Relaxed structures from a DFT study of an In dangling bond (backed by two P and one O) near the interface of Al2O3 on In-terminated InP(001)

They can include metastable forms and reference structures, such as a clean host or a free molecule. Learned potentials proposed many of the starting structures, and made any amorphous part.

A reaction's end (Al58H3In56O99P48, net moment 1 μB), relaxed in r2SCAN:
264
Lattice="11.8136 0 0 0 11.8136 0 0.3338 0.4991 31.6408" pbc="T T T"
In 0.492 0.142 0.054
In 8.982 3.066 0.143
O 7.909 10.884 0.098
In 2.745 3.325 0.214
In 11.513 6.303 0.151
In 6.074 0.054 0.431
In 8.924 9.244 0.887
In 2.928 9.092 0.987
P 4.518 4.759 1.537
P 7.418 1.792 1.697
P 10.294 4.655 1.681
P 7.316 7.495 1.737
P 1.545 1.718 1.804
P 1.363 7.405 1.832
P 10.649 10.79 1.843
P 4.553 10.638 2.019
In 5.902 3.291 3.132
In 8.977 0.319 3.189
In 11.831 3.204 3.171
In 3.077 6.08 3.208
In 8.853 6.105 3.227
In 5.985 8.993 3.349
In 0.056 9.118 3.289
In 2.984 0.338 3.366
P 4.559 1.78 4.719
P 10.386 1.778 4.736
P 1.565 4.619 4.667
P 7.4 4.648 4.719
P 10.377 7.586 4.685
P 7.52 10.571 4.658
P 4.439 7.585 4.77
P 1.569 10.558 4.768
In 6.025 0.23 6.145
In 0.096 6.131 6.131
In 11.867 0.249 6.175
In 3.029 3.187 6.197
In 8.904 3.213 6.212
In 5.968 6.129 6.216
In 8.95 9.092 6.176
In 3.022 9.103 6.255
P 10.434 4.68 7.641
P 1.562 1.696 7.659
P 7.463 1.695 7.674
P 4.502 4.645 7.684
P 1.534 7.596 7.67
P 7.466 7.625 7.653
P 4.541 10.591 7.656
P 10.419 10.562 7.658
In 3.052 0.235 9.142
In 8.953 0.221 9.139
In 11.902 3.189 9.117
In 3.022 6.121 9.133
In 8.97 6.161 9.118
In 5.999 9.104 9.132
In 11.875 9.077 9.145
In 5.989 3.172 9.153
P 4.521 1.702 10.642
P 10.442 1.706 10.596
P 1.556 4.654 10.62
P 7.513 4.661 10.583
P 4.535 7.579 10.578
P 1.551 10.562 10.596
P 7.478 10.561 10.616
P 10.424 7.6 10.655
In 3.025 9.038 12.008
In 11.906 0.234 12.092
In 6.05 0.256 12.106
In 3.034 3.189 12.099
In 8.985 3.193 12.072
In 6.047 6.136 12.058
In 11.898 6.097 12.128
In 8.926 9.078 12.107
P 4.527 10.496 13.434
P 4.616 4.623 13.534
P 1.54 1.741 13.585
P 7.542 1.751 13.579
P 10.467 4.585 13.647
P 1.59 7.592 13.571
P 7.482 7.577 13.621
P 10.351 10.621 13.555
In 11.879 9.14 14.913
In 3.087 11.991 14.866
In 3.176 6.13 14.951
In 5.99 9.147 15.008
In 6.051 3.169 15.099
In 8.887 5.975 15.065
In 9.009 0.35 15.154
In 11.769 2.994 15.219
P 1.847 4.43 16.347
P 1.451 10.698 16.338
P 4.786 1.34 16.38
P 10.328 7.691 16.385
P 4.584 7.593 16.547
P 7.293 10.787 16.46
P 7.546 4.544 16.748
P 10.586 1.45 16.881
H 11.089 7.01 17.356
In 3.167 2.641 17.641
In 2.877 9.101 17.584
In 8.81 9.236 17.637
In 6.387 6.452 17.961
In 8.962 2.853 18.224
In 1.67 5.69 18.406
O 1.38 7.736 18.36
In 6.067 0.3 18.486
In 0.842 11.777 18.623
O 7.344 8.116 18.67
O 1.595 1.919 18.84
O 7.737 1.411 19.221
O 4.393 3.32 19.179
O 2.541 10.366 19.241
O 8.491 10.313 19.461
O 3.358 5.993 19.692
O 4.289 0.698 19.755
O 9.68 4.062 19.823
O 5.511 10.194 19.819
O 0.799 4.583 19.945
Al 0.8 8.363 19.87
O 11.076 9.21 19.918
H 9.009 4.743 19.954
Al 4.624 4.8 20.019
O 6.046 5.851 19.988
Al 7.045 9.307 19.967
Al 1.137 2.856 20.252
Al 3.884 10.868 20.314
Al 9.982 10.711 20.407
O 11.558 11.624 20.375
Al 4.323 2.205 20.789
O 11.778 7.072 20.838
O 11.409 2.406 20.915
Al 7.853 1.413 21.027
O 2.221 8.342 20.99
O 6.148 2.161 21.19
Al 3.061 6.843 21.212
O 2.578 2.904 21.278
O 9.446 0.498 21.374
Al 0.405 5.5 21.398
O 7.079 8.26 21.436
O 4.702 4.046 21.614
Al 6.163 6.72 21.575
Al 10.763 8.401 21.621
O 8.369 3.032 21.82
Al 10.148 3.316 21.827
O 9.447 9.665 21.757
Al 11.281 0.852 21.921
O 3.11 10.638 21.974
O 2.083 5.653 22.125
Al 6.614 3.658 22.202
O 4.506 6.923 22.154
O 7.198 11.921 22.171
O 10.839 4.91 22.333
O 4.184 1.12 22.371
Al 2.065 9.273 22.546
O 1.181 0.899 22.591
Al 3.013 4.076 22.613
O 6.85 5.443 22.593
O 0.244 9.151 22.635
O 9.7 7.399 22.652
Al 8.322 8.624 22.768
Al 5.849 1.039 22.862
Al 8.848 11.516 23.056
Al 2.768 12.086 23.054
O 10.88 2.31 23.297
O 10.727 11.531 23.346
O 6.319 2.676 23.645
Al 10.146 5.995 23.616
O 2.763 8.088 23.718
O 1.528 3.76 23.753
Al 0.956 2.079 23.931
O 4.072 4.744 23.906
Al 3.726 6.56 24.031
O 8.41 10.017 23.956
Al 11.707 10.274 24.003
O 8.679 1.157 24.148
O 7.498 7.73 24.082
O 1.732 10.359 24.208
Al 7.12 6.042 24.294
O 8.833 5.233 24.467
O 6.043 0.419 24.622
O 2.72 1.227 24.575
O 11.616 6.369 24.559
Al 7.194 1.751 24.849
Al 1.082 5.124 24.873
O 5.231 6.871 24.874
Al 10.194 1.651 25.006
Al 2.317 8.968 25.203
O 11.976 1.487 25.38
Al 4.975 4.471 25.391
O 6.696 4.761 25.439
O 2.515 5.983 25.385
Al 8.074 8.965 25.364
O 10.921 9.565 25.401
O 6.279 9.57 25.64
O 9.359 7.617 25.794
O 10.127 3.333 25.927
Al 8.438 4.138 25.896
Al 11.27 7.776 25.868
Al 3.62 1.36 26.088
Al 5.332 8.168 26.089
Al 6.007 11.239 26.093
O 4.558 2.911 26.152
O 7.728 2.521 26.281
O 1.165 8.317 26.346
O 3.644 8.761 26.317
O 9.658 0.481 26.446
O 0.969 4.287 26.444
O 4.493 11.789 26.788
O 8.523 9.748 26.943
Al 10.195 10.544 26.876
Al 0.672 0.997 26.962
O 4.437 5.29 26.989
Al 2.558 5.08 27.144
Al 11.325 3.598 27.219
O 11.037 6.525 27.18
O 6.536 7.438 27.238
O 11.999 11.187 27.198
O 2.315 1.427 27.32
Al 9.27 6.644 27.256
O 8.604 5.04 27.447
O 6.872 12.102 27.417
Al 8.378 1.288 27.578
Al 2.532 8.092 27.709
Al 4.755 3.626 27.904
O 11.467 2.005 28.02
O 1.876 6.431 28.095
Al 5.52 6.303 28.241
Al 7.628 8.859 28.292
O 3.01 3.785 28.367
O 10.772 9.432 28.404
Al 12.036 6.132 28.544
O 4.123 7.549 28.462
O 4.827 2.064 28.648
O 6.12 4.604 28.623
O 6.056 9.671 28.642
Al 5.334 12.162 28.557
O 8.808 7.474 28.686
Al 0.366 10.386 28.738
O 8.564 2.666 28.769
O 11.62 4.431 28.806
O 1.953 9.53 28.816
Al 3.007 1.906 28.948
Al 7.851 4.237 28.907
O 9.187 12.106 29.001
Al 10.61 1.243 29.404
O 3.638 11.94 29.36
Al 5.117 8.532 29.55
Al 10 8.408 29.681
O 11.44 7.114 29.794
O 8.452 9.544 29.795
O 6.049 7.063 29.913
O 11.764 11.731 29.866
Al 2.966 10.486 29.96
Al 8.024 11.218 29.991
O 6.419 12.025 30.022
O 1.696 2.16 30.149
Al 0.533 3.507 30.165
O 8.094 4.832 30.604
O 10.884 2.492 30.719
O 4.104 9.337 30.688
H 4.261 3.036 30.842
O 1.26 4.76 31.173
O 10.392 8.466 31.428
O 2.064 10.817 31.423
In 6.773 6.213 31.633

A reaction's end (Al58H3In56O99P48, net moment 1 μB), relaxed in r2SCAN:
264
Lattice="11.8136 0 0 0 11.8136 0 0.3338 0.4991 31.6408" pbc="T T T"
In 6.465 5.711 0.006
In 0.507 0.142 0.07
In 8.993 3.051 0.147
O 7.888 10.856 0.103
In 2.761 3.308 0.213
In 11.51 6.296 0.164
In 6.062 0.051 0.416
In 8.924 9.236 0.895
In 2.938 9.097 1.008
P 4.516 4.763 1.534
P 7.408 1.788 1.693
P 10.287 4.653 1.691
P 1.542 1.726 1.817
P 1.355 7.416 1.838
P 7.312 7.497 1.756
P 10.641 10.791 1.848
P 4.552 10.656 2.035
In 5.893 3.29 3.13
In 8.963 0.319 3.189
In 11.821 3.21 3.179
In 3.066 6.081 3.206
In 8.846 6.106 3.241
In 0.044 9.123 3.3
In 2.972 0.346 3.379
In 5.977 9.002 3.357
P 4.538 1.798 4.731
P 10.363 1.79 4.737
P 1.543 4.636 4.675
P 7.376 4.658 4.725
P 10.357 7.598 4.698
P 7.502 10.586 4.67
P 4.418 7.598 4.769
P 1.546 10.574 4.779
In 0.071 6.144 6.146
In 6 0.244 6.152
In 11.839 0.267 6.18
In 3.003 3.206 6.205
In 8.879 3.223 6.212
In 5.941 6.144 6.217
In 8.926 9.105 6.186
In 3 9.114 6.257
P 1.523 1.726 7.665
P 7.431 1.719 7.679
P 4.465 4.676 7.691
P 10.391 4.7 7.651
P 1.505 7.619 7.676
P 7.428 7.647 7.661
P 4.507 10.61 7.662
P 10.383 10.589 7.665
In 8.914 0.248 9.148
In 3.008 0.256 9.137
In 5.953 3.2 9.149
In 11.858 3.215 9.129
In 2.989 6.153 9.148
In 8.919 6.176 9.13
In 5.959 9.122 9.144
In 11.845 9.106 9.141
P 4.473 1.735 10.625
P 10.392 1.737 10.61
P 1.503 4.697 10.624
P 7.439 4.698 10.601
P 4.488 7.616 10.603
P 10.387 7.629 10.636
P 1.505 10.597 10.599
P 7.429 10.595 10.622
In 2.969 9.08 12.025
In 5.982 0.288 12.098
In 11.857 0.262 12.1
In 2.987 3.221 12.078
In 8.927 3.235 12.072
In 5.969 6.158 12.104
In 11.853 6.153 12.136
In 8.89 9.102 12.086
P 4.453 10.559 13.449
P 10.321 10.62 13.545
P 1.504 1.775 13.562
P 7.456 1.798 13.562
P 4.484 4.666 13.566
P 10.387 4.661 13.617
P 7.461 7.61 13.596
P 1.519 7.665 13.587
In 3.033 0.253 14.904
In 5.962 9.177 14.942
In 2.994 6.133 15.01
In 11.763 9.126 15.005
In 8.903 0.323 15.064
In 5.965 3.22 15.087
In 11.817 3.166 15.133
In 8.936 6.131 15.122
P 4.645 1.483 16.432
P 4.578 7.596 16.429
P 1.41 10.744 16.367
P 7.249 10.773 16.441
P 1.57 4.659 16.528
P 10.51 7.556 16.581
P 10.411 1.652 16.665
P 7.466 4.627 16.655
In 2.875 9.046 17.451
In 8.815 9.152 17.492
In 3.041 2.917 17.65
In 6.268 6.441 17.953
In 0.319 0.424 18.187
In 8.807 2.941 18.281
In 0.388 6.049 18.325
In 5.989 0.294 18.448
O 1.408 7.851 18.397
O 7.368 8.048 18.601
O 1.486 2.041 18.777
H 9.385 6.369 18.797
O 7.727 1.274 19.152
O 4.424 3.269 19.161
O 10.035 5.776 19.201
O 2.616 10.062 19.316
O 8.615 10.198 19.361
O 3.401 5.967 19.662
O 4.263 0.617 19.76
Al 1.246 8.911 19.778
O 5.59 10.168 19.784
O 0.708 4.626 19.935
Al 7.128 9.256 19.904
Al 4.598 4.779 19.995
O 6.074 5.789 19.965
H 10.39 6.268 20.005
O 11.368 9.308 20.051
O 11.513 11.767 20.106
Al 1.097 2.929 20.239
Al 10.069 10.644 20.339
Al 3.928 10.771 20.31
Al 4.34 2.176 20.745
O 11.651 6.951 20.804
Al 7.915 1.363 20.954
O 11.374 2.467 20.985
O 6.211 2.13 21.123
Al 3.08 6.772 21.136
O 2.214 8.267 21.126
O 2.569 2.905 21.232
O 9.498 0.438 21.344
O 7.133 8.209 21.382
Al 0.448 5.484 21.452
Al 6.176 6.685 21.538
O 4.734 3.983 21.588
Al 10.917 8.372 21.608
O 8.497 3.042 21.653
O 9.513 9.582 21.669
Al 11.336 0.794 21.808
O 3.146 10.602 21.985
Al 10.218 3.24 22.127
Al 6.65 3.644 22.113
O 4.519 6.894 22.146
O 7.262 11.905 22.141
O 2.117 5.623 22.154
O 4.233 1.13 22.348
O 10.88 4.868 22.411
O 1.209 0.876 22.548
Al 3.046 4.036 22.6
O 6.887 5.41 22.555
Al 2.132 9.221 22.638
O 9.789 7.398 22.686
Al 8.396 8.57 22.714
O 0.317 9.07 22.739
Al 5.912 1.031 22.81
Al 8.917 11.478 23.014
Al 2.815 12.086 23.01
O 10.809 11.459 23.238
O 10.935 2.268 23.428
O 6.46 2.645 23.561
Al 10.195 6.006 23.658
O 1.563 3.704 23.759
O 2.854 8.084 23.809
O 4.114 4.714 23.876
O 8.478 9.971 23.901
Al 1.001 2.012 23.957
Al 3.767 6.529 23.974
O 7.531 7.69 24.044
Al 11.761 10.249 24.028
O 8.765 1.096 24.146
Al 7.176 5.99 24.253
O 1.786 10.344 24.259
O 2.747 1.221 24.541
O 8.88 5.174 24.452
O 6.09 0.409 24.584
O 11.676 6.341 24.595
Al 7.266 1.716 24.801
Al 1.131 5.074 24.878
O 5.255 6.799 24.883
Al 10.234 1.609 25.087
Al 8.118 8.936 25.319
Al 2.377 8.966 25.271
O 12.02 1.393 25.407
Al 4.987 4.555 25.403
O 6.731 4.739 25.429
O 2.57 5.918 25.392
O 10.959 9.558 25.431
O 6.309 9.546 25.6
O 9.401 7.577 25.762
Al 8.459 4.109 25.903
Al 11.326 7.755 25.877
O 10.157 3.295 25.968
Al 3.651 1.385 26.061
O 4.567 2.954 26.136
Al 5.37 8.136 26.062
Al 6.033 11.225 26.056
O 7.765 2.479 26.251
O 1.211 8.301 26.387
O 3.7 8.727 26.389
O 9.685 0.447 26.485
O 0.996 4.252 26.459
O 4.521 11.797 26.741
O 8.547 9.707 26.918
Al 10.224 10.506 26.899
Al 0.717 0.958 26.998
O 4.464 5.309 27.031
Al 11.361 3.571 27.244
Al 2.584 5.062 27.152
O 11.064 6.519 27.197
Al 9.299 6.629 27.244
O 12.034 11.157 27.246
O 2.355 1.429 27.308
O 6.533 7.435 27.256
O 8.624 5.028 27.443
O 6.895 12.067 27.404
Al 8.385 1.269 27.589
Al 2.567 8.063 27.765
Al 4.786 3.625 27.9
O 11.503 1.976 28.045
O 1.895 6.402 28.114
Al 5.527 6.308 28.281
Al 7.629 8.839 28.273
O 3.043 3.773 28.382
O 10.783 9.414 28.427
Al 5.354 12.142 28.53
O 4.861 2.051 28.623
Al 12.055 6.115 28.561
O 4.124 7.521 28.565
O 6.063 9.672 28.637
O 6.137 4.606 28.652
O 8.82 7.457 28.67
O 8.55 2.659 28.762
O 11.635 4.414 28.823
Al 0.384 10.352 28.781
Al 3.041 1.902 28.94
Al 7.868 4.239 28.912
O 1.974 9.503 28.866
O 9.192 12.101 29.027
O 3.658 11.928 29.335
Al 10.633 1.21 29.42
Al 5.148 8.541 29.582
Al 9.993 8.386 29.685
O 11.45 7.098 29.808
O 8.452 9.525 29.783
O 6.11 7.085 29.932
O 11.772 11.7 29.902
Al 2.998 10.488 29.977
Al 8.021 11.197 29.992
O 6.424 12.017 30.011
O 1.722 2.143 30.148
Al 0.552 3.485 30.174
O 8.12 4.831 30.612
O 10.899 2.472 30.728
O 4.152 9.364 30.724
H 4.287 2.982 30.875
O 1.272 4.737 31.186
O 10.376 8.444 31.435
O 2.097 10.834 31.438

A reaction's end (Al58H3In56O99P48, net moment 1 μB), relaxed in r2SCAN:
264
Lattice="11.8136 0 0 0 11.8136 0 0.3338 0.4991 31.6408" pbc="T T T"
In 6.467 5.727 0.007
In 0.51 0.136 0.089
O 7.897 10.855 0.112
In 8.989 3.057 0.152
In 2.768 3.313 0.227
In 11.501 6.307 0.173
In 6.066 0.046 0.425
In 8.929 9.239 0.922
In 2.941 9.093 1.013
P 4.519 4.771 1.529
P 7.406 1.789 1.692
P 10.284 4.656 1.692
P 1.543 1.729 1.821
P 1.353 7.417 1.838
P 7.31 7.501 1.761
P 10.646 10.794 1.86
P 4.55 10.655 2.037
In 5.888 3.291 3.129
In 8.96 0.323 3.196
In 11.817 3.21 3.183
In 3.061 6.078 3.208
In 8.841 6.104 3.247
In 0.046 9.12 3.31
In 2.97 0.345 3.385
In 5.972 9.003 3.365
P 4.536 1.8 4.728
P 10.359 1.792 4.737
P 1.541 4.634 4.673
P 7.369 4.655 4.723
P 10.353 7.596 4.697
P 7.5 10.585 4.667
P 4.412 7.595 4.766
P 1.546 10.573 4.781
In 0.066 6.139 6.146
In 5.995 0.242 6.15
In 11.833 0.265 6.181
In 2.998 3.202 6.206
In 8.871 3.221 6.215
In 5.934 6.14 6.217
In 8.92 9.101 6.187
In 2.997 9.111 6.26
P 10.384 4.696 7.646
P 1.516 1.721 7.662
P 7.423 1.714 7.675
P 4.458 4.674 7.687
P 1.499 7.616 7.671
P 7.42 7.643 7.656
P 4.504 10.607 7.657
P 10.378 10.585 7.66
In 2.999 0.247 9.136
In 8.906 0.241 9.144
In 5.944 3.197 9.146
In 11.843 3.202 9.127
In 2.981 6.151 9.146
In 8.914 6.174 9.125
In 5.948 9.115 9.143
In 11.84 9.104 9.139
P 4.46 1.733 10.616
P 10.384 1.72 10.609
P 1.482 4.698 10.608
P 7.438 4.69 10.589
P 4.474 7.616 10.602
P 10.378 7.63 10.63
P 1.498 10.591 10.597
P 7.427 10.582 10.616
In 2.947 9.069 12.033
In 11.84 0.236 12.112
In 5.971 0.276 12.077
In 2.958 3.217 12.058
In 8.92 3.225 12.062
In 5.972 6.157 12.089
In 11.841 6.154 12.13
In 8.891 9.101 12.094
P 4.444 10.557 13.436
P 7.453 1.776 13.544
P 4.455 4.675 13.524
P 1.471 1.786 13.555
P 10.377 4.654 13.609
P 7.468 7.598 13.597
P 1.495 7.653 13.6
P 10.336 10.574 13.588
In 3.005 0.255 14.871
In 5.975 9.189 14.922
In 8.908 0.305 15.05
In 5.882 3.172 15.002
In 2.974 6.117 15.011
In 11.837 3.216 15.149
In 8.935 6.109 15.128
In 11.727 9.03 15.097
P 1.384 10.743 16.338
P 4.621 1.462 16.416
P 4.568 7.617 16.392
P 7.271 10.76 16.445
P 7.339 4.625 16.567
P 1.557 4.704 16.579
P 10.409 1.664 16.669
P 10.47 7.439 16.729
In 2.923 9.122 17.436
In 8.809 9.125 17.518
In 3.029 2.926 17.596
In 6.232 6.479 17.927
In 8.629 2.909 17.969
In 0.337 0.399 18.179
In 0.389 6.144 18.433
O 1.471 7.923 18.36
In 6.003 12.098 18.416
O 7.306 8.078 18.602
O 1.519 2.002 18.766
O 7.718 1.389 19.15
O 4.39 3.281 19.155
O 2.617 10.144 19.312
H 8.7 5.088 19.399
O 8.581 10.228 19.362
O 9.186 4.262 19.496
O 3.355 6 19.645
Al 1.27 8.966 19.742
O 4.309 0.632 19.784
O 5.576 10.162 19.822
O 0.703 4.574 19.921
Al 4.552 4.813 19.938
Al 7.109 9.267 19.909
O 6.044 5.8 19.957
O 11.373 9.31 19.988
O 11.529 11.742 20.105
Al 1.126 2.897 20.215
Al 10.064 10.629 20.316
Al 3.941 10.789 20.322
O 11.702 6.939 20.65
Al 4.318 2.187 20.718
H 8.814 3.639 20.68
Al 7.923 1.393 20.941
O 11.456 2.409 21.027
Al 3.049 6.792 21.13
O 2.231 8.311 21.101
O 6.238 2.274 21.163
O 2.56 2.869 21.248
O 9.498 0.418 21.329
Al 0.426 5.489 21.386
O 7.132 8.209 21.383
Al 6.149 6.715 21.521
Al 10.928 8.323 21.509
O 8.718 3.028 21.558
O 4.617 4.052 21.565
O 9.532 9.535 21.621
Al 11.381 0.726 21.778
O 3.173 10.616 22.007
O 2.085 5.627 22.137
O 4.496 6.899 22.137
O 7.26 11.963 22.124
Al 10.399 3.224 22.182
Al 6.27 3.747 22.246
O 4.257 1.169 22.352
O 10.936 4.878 22.43
O 1.222 0.844 22.579
Al 2.979 4.045 22.602
O 6.822 5.423 22.566
O 9.818 7.365 22.64
Al 2.128 9.23 22.632
Al 8.43 8.557 22.684
O 0.306 9.046 22.685
Al 5.921 1.045 22.836
Al 8.928 11.505 23.005
Al 2.845 12.101 23.008
O 10.812 11.449 23.22
O 10.985 2.28 23.508
O 6.446 2.664 23.605
Al 10.207 6.009 23.664
O 1.571 3.688 23.782
O 2.843 8.071 23.796
O 4.141 4.696 23.856
O 8.49 9.979 23.863
Al 1.023 1.982 23.992
Al 3.775 6.53 23.959
O 7.56 7.693 24.025
Al 11.742 10.208 23.994
O 8.783 1.133 24.131
Al 7.173 6.008 24.264
O 1.758 10.308 24.251
O 8.877 5.174 24.439
O 6.121 0.407 24.586
O 2.768 1.207 24.554
O 11.679 6.34 24.615
Al 7.284 1.72 24.821
Al 1.132 5.071 24.887
O 5.265 6.803 24.869
Al 10.251 1.619 25.122
Al 2.366 8.946 25.263
Al 8.131 8.946 25.295
O 12.038 1.381 25.445
Al 4.977 4.57 25.42
O 6.727 4.748 25.429
O 2.591 5.898 25.376
O 10.955 9.549 25.422
O 6.317 9.546 25.58
O 9.403 7.572 25.758
Al 8.464 4.119 25.907
Al 11.326 7.75 25.889
O 10.163 3.305 25.99
Al 3.66 1.386 26.082
O 4.565 2.964 26.143
Al 5.37 8.142 26.057
Al 6.047 11.22 26.063
O 7.774 2.49 26.262
O 1.209 8.291 26.393
O 3.696 8.719 26.376
O 9.681 0.449 26.485
O 1.005 4.254 26.47
O 4.534 11.794 26.74
O 8.548 9.713 26.899
Al 10.23 10.506 26.897
Al 0.73 0.948 27.032
O 4.463 5.319 27.039
Al 2.587 5.057 27.166
O 11.06 6.519 27.21
Al 9.296 6.634 27.248
O 6.529 7.439 27.248
O 2.366 1.426 27.327
Al 11.373 3.569 27.261
O 12.031 11.148 27.259
O 8.615 5.037 27.445
O 6.906 12.072 27.403
Al 8.389 1.277 27.606
Al 2.567 8.065 27.768
Al 4.792 3.626 27.913
O 11.505 1.972 28.059
O 1.895 6.402 28.115
Al 5.529 6.319 28.287
Al 7.624 8.852 28.259
O 3.052 3.774 28.394
O 10.776 9.41 28.426
Al 5.363 12.132 28.537
O 4.871 2.046 28.621
Al 12.055 6.117 28.574
O 4.123 7.528 28.565
O 6.047 9.684 28.605
O 6.135 4.615 28.659
O 8.81 7.467 28.666
O 8.538 2.668 28.772
O 11.643 4.413 28.834
Al 0.379 10.341 28.794
Al 7.865 4.25 28.921
O 1.974 9.502 28.869
Al 3.052 1.902 28.962
O 9.2 12.112 29.035
O 3.667 11.926 29.342
Al 10.646 1.206 29.44
Al 5.149 8.554 29.575
Al 9.979 8.391 29.687
O 11.444 7.104 29.814
O 8.439 9.536 29.765
O 6.117 7.102 29.926
O 11.775 11.691 29.914
Al 2.999 10.489 29.983
Al 8.034 11.206 30.004
O 6.433 12.013 30.016
O 1.718 2.136 30.151
Al 0.556 3.484 30.191
O 8.123 4.845 30.613
O 10.9 2.474 30.739
O 4.158 9.37 30.724
H 4.27 2.967 30.873
O 1.28 4.739 31.192
O 10.362 8.454 31.433
O 2.097 10.829 31.441
